Simulation summary

At the DFT-r2SCAN level, Ca2Ag4ZnGa3 (P-4m2) shows an interband ε2 (0.5 eV) of 73, an interband ε2 (0.75 eV) of 40, an interband ε2 (1 eV) of 25, an interband ε2 (1.25 eV) of 17, an interband ε2 (1.5 eV) of 19 and an interband ε2 (2 eV) of 7.6.
At the DFT-r2SCAN level, tetragonal ordered Hf₀.₅Ti₁.₅As (I4mm) shows an interband ε2 (3 eV) of 12 and an interband ε2 (5 eV) of 9.7.
At the r²SCAN+rVV10 level, Rb2Sc2Bi2S (I4/mmm) shows an interband ε2 (3 eV) of 7.8 and an interband ε2 (5 eV) of 4.8.
According to DFT-r2SCAN, hexagonal V₃C₂As (P6₃/mmc) has an interband ε2 (0.5 eV) of 92, an interband ε2 (0.75 eV) of 44, an interband ε2 (1 eV) of 43, an interband ε2 (1.25 eV) of 37, an interband ε2 (1.5 eV) of 33 and an interband ε2 (2 eV) of 15.
According to DFT-r2SCAN, orthorhombic Sc₆Pd₅Sn (Cmmm) has an interband ε2 (3 eV) of 6.5 and an interband ε2 (5 eV) of 14.
According to DFT-r2SCAN, cubic Ta₆AlSn (Pm3̄) has an interband ε2 (0.5 eV) of 70, an interband ε2 (0.75 eV) of 45, an interband ε2 (1 eV) of 23, an interband ε2 (1.25 eV) of 25, an interband ε2 (1.5 eV) of 27 and an interband ε2 (2 eV) of 26.
At the r²SCAN+rVV10 level, monoclinic Ti₂IrTe₆ (C2/m) shows an interband ε2 (0.5 eV) of 6.1, an interband ε2 (0.75 eV) of 8.8, an interband ε2 (1 eV) of 16, an interband ε2 (1.25 eV) of 14, an interband ε2 (1.5 eV) of 12 and an interband ε2 (2 eV) of 13.
At the DFT-r2SCAN level, Hf3TiC2Sb2 (P3m1) shows an interband ε2 (3 eV) of 11 and an interband ε2 (5 eV) of 12.
According to DFT-r2SCAN, ZnIn2Ga8 (P4/mmm) has an interband ε2 (0.5 eV) of 205, an interband ε2 (0.75 eV) of 163, an interband ε2 (1 eV) of 85, an interband ε2 (1.25 eV) of 57, an interband ε2 (1.5 eV) of 40 and an interband ε2 (2 eV) of 21.
According to DFT-r2SCAN, orthorhombic YSc₂Rh (Immm) has an interband ε2 (3 eV) of 9.5 and an interband ε2 (5 eV) of 7.9.
According to DFT-r2SCAN, cubic MgPdAgIn (F4̄3m) has an interband ε2 (3 eV) of 13 and an interband ε2 (5 eV) of 3.6.
According to DFT-r2SCAN, tetragonal Ba₂PdGa₄Ge₃ (P4̄m2) has an interband ε2 (0.5 eV) of 85, an interband ε2 (0.75 eV) of 40, an interband ε2 (1 eV) of 37, an interband ε2 (1.25 eV) of 32, an interband ε2 (1.5 eV) of 20 and an interband ε2 (2 eV) of 21.
At the DFT-r2SCAN level, AuCu3-type GdSn₃ shows an interband ε2 (0.5 eV) of 106, an interband ε2 (0.75 eV) of 45, an interband ε2 (1 eV) of 44, an interband ε2 (1.25 eV) of 42, an interband ε2 (1.5 eV) of 34 and an interband ε2 (2 eV) of 23.
At the DFT-r2SCAN level, monoclinic Ca₂IrSi₂ (C2/m) shows an interband ε2 (3 eV) of 12 and an interband ε2 (5 eV) of 6.8.
At the DFT-r2SCAN level, tetragonal TiNi₆Cu (P4/mmm) shows an interband ε2 (0.5 eV) of 63, an interband ε2 (0.75 eV) of 64, an interband ε2 (1 eV) of 52, an interband ε2 (1.25 eV) of 43, an interband ε2 (1.5 eV) of 42 and an interband ε2 (2 eV) of 36.
According to DFT-r2SCAN, orthorhombic LaZn₃ (Cmcm) has an interband ε2 (3 eV) of 9.9 and an interband ε2 (5 eV) of 6.0.
According to DFT-r2SCAN, orthorhombic YRhGa (Pnma) has an interband ε2 (3 eV) of 12 and an interband ε2 (5 eV) of 7.0.
According to DFT-r2SCAN, TmPd2Sn (Fm-3m) has an interband ε2 (3 eV) of 5.6 and an interband ε2 (5 eV) of 9.4.
According to DFT-r2SCAN, orthorhombic ordered Mg₀.₂₅Zn₀.₇₅Ag (Pmm2) has an interband ε2 (3 eV) of 9.8 and an interband ε2 (5 eV) of 2.9.
At the DFT-r2SCAN level, tetragonal Ir₂TiAl (I4/mmm) shows an interband ε2 (3 eV) of 27 and an interband ε2 (5 eV) of 12.
At the DFT-r2SCAN level, orthorhombic Ca₂YCu₄Ge₄ (Immm) shows an interband ε2 (3 eV) of 13 and an interband ε2 (5 eV) of 7.6.
According to DFT-r2SCAN, tetragonal Sr₅Pd₂Au (I4/mcm) has an interband ε2 (0.5 eV) of 51, an interband ε2 (0.75 eV) of 31, an interband ε2 (1 eV) of 25, an interband ε2 (1.25 eV) of 19, an interband ε2 (1.5 eV) of 17 and an interband ε2 (2 eV) of 12.
At the DFT-r2SCAN level, RhCuZn3 (Cmcm) shows an interband ε2 (3 eV) of 11 and an interband ε2 (5 eV) of 7.6.
At the DFT-r2SCAN level, Ba2CaPtO6 (Fm-3m) shows an interband ε2 (0.5 eV) of 3.1, an interband ε2 (0.75 eV) of 1.3, an interband ε2 (1 eV) of 2.7, an interband ε2 (1.25 eV) of 2.9, an interband ε2 (1.5 eV) of 8.9 and an interband ε2 (2 eV) of 2.1.